Simulation summary

At the DFT-r2SCAN level, YbMgNiH4 (P213) shows a ⟨q_Bader⟩(Yb) of 1.48 e, a ⟨q_Bader⟩(Mg) of 1.62 e, a ⟨q_Bader⟩(Ni) of -0.57 e and a ⟨q_Bader⟩(H) of -0.63 e. According to DFT-r2SCAN, YSc2P3 (P-3m1) has a N(EF) of 0.096 per eV per atom. At the r2SCAN+rVV10 level, C8H11N5O3 (P-1) shows a ⟨q_Bader⟩(C) of 1.00 e, a ⟨q_Bader⟩(H) of 0.21 e, a ⟨q_Bader⟩(O) of -1.25 e and a ⟨q_Bader⟩(N) of -1.31 e. At the DFT-r2SCAN level, TlPb2TaO6 (C2/m) shows a dNN(Ta–O) of 1.97 Å, a dNN(Tl–O) of 2.22 Å and a dNN(Pb–O) of 2.51 Å. At the DFT-r2SCAN level, GaZr3N2 (P63/mmc) (remark: metallic, and in good metals electrons carry most of the heat) shows a κe (Wiedemann–Franz, 300 K) of 11 W/(m K), a K/G of 1.59, a longitudinal sound velocity of 6.90 km s⁻¹, a shear sound velocity of 4.03 km s⁻¹, a Debye velocity of 4.47 km s⁻¹, a Debye temperature (ΘD) of 543 K and a glass limit of κ_lat of 1.4 W/(m K). At the DFT-r2SCAN level, Co3Pd2Ga8 (Cmmm) shows a mean atoms-in-molecules (AIM) basin volume for Co of 12.9 Å3, a mean atoms-in-molecules (AIM) basin volume for Pd of 19.6 Å3 and a mean atoms-in-molecules (AIM) basin volume for Ga of 14.3 Å3. At the DFT-r2SCAN level, Na8CmO6 (P-1) shows a volume of 13.6 Å³/atom. According to r2SCAN+rVV10, CsHoZnSe3 (Cmcm) (remark: 4f levels left out) has a rate of change of the band gap with pressure of -71.5 meV/GPa, a calculated dE_g/d ln V of 2.03 eV, a calculated derivative of the smallest direct gap with respect to ln V of 0.27 eV and a bulk modulus of 28.4 GPa. At the DFT-r2SCAN level, BaCa4Ag5 (P4/mmm) shows a ⟨q_Bader⟩(Ba) of 1.06 e, a ⟨q_Bader⟩(Ca) of 1.34 e and a ⟨q_Bader⟩(Ag) of -1.28 e. At the DFT-r2SCAN level, Ni6ZnGa5 (Cmmm) shows a perceptual lightness L* of 70, an a* value of 2, a color parameter b* of -1 and a CIELAB chroma C* of 2. At the DFT-r2SCAN level, YZr3Al8 (P3m1) shows an ωp of 2.45 eV, a root-mean-square Fermi velocity of 3.21 ×10⁵ m/s, a resistivity–mean free path product (ρλ) of 28.2 ×10⁻¹⁶ Ω m², an ωp,min of 2.41 eV, a maximum plasma frequency of 2.47 eV and a ρλ product along the best axis of 26.9 ×10⁻¹⁶ Ω m². According to DFT-r2SCAN, TaRhGa (P63/mmc) (remark: metallic, and in good metals electrons carry most of the heat) has a K/G of 3.83, a longitudinal sound velocity of 4.69 km s⁻¹, a shear sound velocity of 2.07 km s⁻¹, a Debye velocity of 2.33 km s⁻¹, a Debye temperature (ΘD) of 281 K and a glass limit of κ_lat of 0.81 W/(m K). At the r2SCAN+U level, CdZnNi2F8 (Cmmm) shows a density of states effective mass for electrons of 0.49 mₑ, a CB effective density of states at room temperature of 8.5e+18 per cm³, an energy of the next same-spin conduction band above the lowest conduction band of 0.77 eV, a hole effective mass of 3.5 mₑ, a mdh* of 3.2 mₑ and a NV (300 K) of 1.4e+20 per cm³. According to r2SCAN+rVV10, CaLaBi6 (P4/mmm) has a N(EF) of 0.48 per eV per atom. According to DFT-r2SCAN, Ca4HgCdPb2 (R-3m) has a real part of the dielectric constant at a wavelength of 633 nm of -12 and an imaginary part of the dielectric constant at a wavelength of 633 nm of 12. At the r2SCAN shifted to the HSE06 gap level, Ag3B6O10I (Pnma) shows an energy at which direct absorption first reaches 1 per micrometre of 4.68 eV, a calculated blueshift of the absorption onset from the bandgap of 0.62 eV, an energy at which direct absorption first reaches 10 per micrometre of 5.50 eV, a direct absorption coefficient at 589 nm of 0.00 per μm and a photovoltaic efficiency limit of a 0.5 μm film from direct optical transitions of 0.0 %.